DFT results

## rutile (titanium dioxide), Cr_Ti center, charge +1, spin 1/2, about C1 symmetry, nucleus: Cr with 6 O at 1.62 to 2.25 Å, part of the defect and with the most spin
PBEsol on HSE06 geometries results
remark: transition-metal guests' couplings missed their lab check; the orbital term is left out, and may be large
isotropic ⁵³Cr hyperfine coupling constant: 25.6 MHz
chromium-53 anisotropic hyperfine coupling T (A∥ = a_iso + 2T): 25.3 MHz